Calculated properties

Ca2V3O9 (Cc) was studied in r2SCAN+U, where its theoretical density equals 3.59 g/cm³ and its energy above the lowest-energy combination of other phases equals 35 meV per atom.
Ba4ZrN4 (P-1) was studied in DFT (r2SCAN), where its theoretical density equals 5.69 g/cm³, its energy above the lowest-energy combination of other phases equals 20 meV per atom and its cohesive energy (E_coh) equals 4.67 eV atom⁻¹.
AuAl35N36 (P3m1) was studied in DFT (r2SCAN), where its theoretical density equals 3.60 g/cm³, its energy above the lowest-energy combination of other phases equals 76 meV per atom, its cohesive energy (E_coh) equals 5.70 eV atom⁻¹ and its DOS(EF) equals 0.05 per eV per atom.
Within DFT (r2SCAN), Ca2MgCu2 (C2/c) is found to have a theoretical density of 3.33 g/cm³, an energy above the lowest-energy combination of other phases of 15 meV per atom, a cohesive energy (E_coh) of 2.84 eV atom⁻¹ and a DOS(EF) of 0.53 per eV per atom.
Sr3MnRuO7 (Cmcm) was studied in DFT (r2SCAN), where its theoretical density equals 5.72 g/cm³, its energy above the lowest-energy combination of other phases equals 13 meV per atom, its cohesive energy (E_coh) equals 5.36 eV atom⁻¹ and its DOS(EF) equals 0.12 per eV per atom.
YbSn (P4/mmm) was studied in DFT (r2SCAN), where its theoretical density equals 9.18 g/cm³, its energy above the lowest-energy combination of other phases equals 13 meV per atom, its cohesive energy (E_coh) equals 3.37 eV atom⁻¹ and its DOS(EF) equals 0.61 per eV per atom.
Within DFT (r2SCAN), CsCl-type DyMg is found to have a theoretical density of 5.70 g/cm³, an energy above the lowest-energy combination of other phases of -14 meV per atom and a DOS(EF) of 1.27 per eV per atom.
Cu2BeSiTe4 (I-4) was studied in r2SCAN+rVV10, where its theoretical density equals 5.67 g/cm³, its energy above the lowest-energy combination of other phases equals 6 meV per atom and its cohesive energy (E_coh) equals 3.57 eV atom⁻¹.
PmCd2Sn (P4/mmm) was studied in DFT (r2SCAN), where its theoretical density equals 8.19 g/cm³, its energy above the lowest-energy combination of other phases equals -18 meV per atom and its DOS(EF) equals 0.32 per eV per atom.
Within DFT (r2SCAN), Gd3Bi2O8 (Cm) is found to have a theoretical density of 8.34 g/cm³, an energy above the lowest-energy combination of other phases of 98 meV per atom and a cohesive energy (E_coh) of 5.62 eV atom⁻¹.
Within optB86b-vdW, Sn2O3 (R-3) is found to have a theoretical density of 5.53 g/cm³ and an energy above the lowest-energy combination of other phases of 49 meV per atom.
Within DFT (r2SCAN), MgAu5Ga (P4/mmm) is found to have a theoretical density of 14.29 g/cm³, an energy above the lowest-energy combination of other phases of 21 meV per atom, a cohesive energy (E_coh) of 3.38 eV atom⁻¹ and a DOS(EF) of 0.30 per eV per atom.
skutterudite Sn3Ir2Se3 was studied in r2SCAN+rVV10, where its theoretical density equals 8.95 g/cm³, its energy above the lowest-energy combination of other phases equals -58 meV per atom and its cohesive energy (E_coh) equals 4.74 eV atom⁻¹. In the lab, it shows a density of 9.054 g/cm³ (rhombohedral, calculated from X-ray cell).
LiAgGa2 (I-4m2) was studied in r2SCAN+rVV10, where its theoretical density equals 6.70 g/cm³, its cohesive energy (E_coh) equals 2.86 eV atom⁻¹ and its DOS(EF) equals 0.291 per eV per atom.
Within DFT (LDA), LiRu3Al4 (Pmmm) is found to have a theoretical density of 6.67 g/cm³, an energy above the lowest-energy combination of other phases of 15 meV per atom and a DOS(EF) of 0.38 per eV per atom.
Within DFT (r2SCAN), KAu2Cd3 (C2/m) is found to have a theoretical density of 8.15 g/cm³, an energy above the lowest-energy combination of other phases of 42 meV per atom, a cohesive energy (E_coh) of 2.05 eV atom⁻¹ and a DOS(EF) of 0.37 per eV per atom.
Within DFT (r2SCAN), cubic CsAuCl3 is found to have a theoretical density of 5.32 g/cm³, an energy above the lowest-energy combination of other phases of 63 meV per atom, a cohesive energy (E_coh) of 2.81 eV atom⁻¹ and a DOS(EF) of 0.19 per eV per atom.
InSiSe3 (R-3) was studied in r2SCAN+rVV10, where its theoretical density equals 5.05 g/cm³, its energy above the lowest-energy combination of other phases equals -53 meV per atom and its cohesive energy (E_coh) equals 3.73 eV atom⁻¹.
Within DFT (PBEsol), Hf2VAl3 (R-3m) is found to have a theoretical density of 8.00 g/cm³, an energy above the lowest-energy combination of other phases of -1 meV per atom and a DOS(EF) of 0.42 per eV per atom.
FeAlSi (Cmcm) (without spin polarization) was studied in DFT (r2SCAN), where its theoretical density equals 4.90 g/cm³, its cohesive energy (E_coh) equals 4.56 eV atom⁻¹ and its DOS(EF) equals 0.237 per eV per atom.
Within DFT (r2SCAN), tetragonal tungsten disilicide (I4/mmm) is found to have a theoretical density of 9.91 g/cm³, an energy above the lowest-energy combination of other phases of -99 meV per atom, a cohesive energy (E_coh) of 6.08 eV atom⁻¹ and a DOS(EF) of 0.06 per eV per atom. Experimentally, WSi2 (I4/mmm) has a density of 9.9 g/cm³ (C11b).
Cu2MgSiSe4 (Pmn21) was studied in DFT (r2SCAN), where its theoretical density equals 4.68 g/cm³, its energy above the lowest-energy combination of other phases equals 14 meV per atom and its cohesive energy (E_coh) equals 3.68 eV atom⁻¹. Measurements on Cu2MgSiSe4 (Pmn21) find a density of 4.676 g/cm³ (orthorhombic, single crystal, calculated from X-ray cell).
Within DFT (r2SCAN), Ti3C (Immm) is found to have a theoretical density of 4.42 g/cm³, an energy above the lowest-energy combination of other phases of 80 meV per atom, a cohesive energy (E_coh) of 5.90 eV atom⁻¹ and a DOS(EF) of 0.90 per eV per atom.
Within DFT (r2SCAN), Bi3Ta13O36 (P1) is found to have a theoretical density of 8.89 g/cm³ and a cohesive energy (E_coh) of 6.87 eV atom⁻¹.
Within DFT (r2SCAN), Pr6ZnN4 (Cmcm) is found to have a theoretical density of 7.00 g/cm³, an energy above the lowest-energy combination of other phases of 31 meV per atom and a DOS(EF) of 0.42 per eV per atom.
Within DFT (r2SCAN), BaIrIn2 (Cmcm) is found to have a theoretical density of 8.82 g/cm³, an energy above the lowest-energy combination of other phases of -3 meV per atom, a cohesive energy (E_coh) of 3.98 eV atom⁻¹ and a DOS(EF) of 0.48 per eV per atom.
BiZn2VO6 (P-1) was studied in DFT (r2SCAN), where its theoretical density equals 6.21 g/cm³, its energy above the lowest-energy combination of other phases equals 4 meV per atom and its cohesive energy (E_coh) equals 4.59 eV atom⁻¹.
HoCoSi (P4/nmm) was studied in revTPSS, where its theoretical density equals 8.42 g/cm³ and its DOS(EF) equals 0.81 per eV per atom.
Within r2SCAN+rVV10, CuGeAsTe (R3m) is found to have a theoretical density of 5.81 g/cm³, an energy above the lowest-energy combination of other phases of 50 meV per atom, a cohesive energy (E_coh) of 3.48 eV atom⁻¹ and a DOS(EF) of 0.25 per eV per atom.
Mg16Te15 (I-43m) (without spin polarization) was studied in r2SCAN+rVV10, where its theoretical density equals 3.73 g/cm³ and its cohesive energy (E_coh) equals 3.09 eV atom⁻¹.
Within r2SCAN+rVV10, Tl5Nb2S4Br9 (Immm) is found to have a theoretical density of 5.94 g/cm³, an energy above the lowest-energy combination of other phases of 3 meV per atom and a cohesive energy (E_coh) of 3.50 eV atom⁻¹.
CaTm2Ge4O12 (P4/nbm) was studied in hybrid DFT (HSE06), where its theoretical density equals 5.69 g/cm³ and its energy above the lowest-energy combination of other phases equals 28 meV per atom.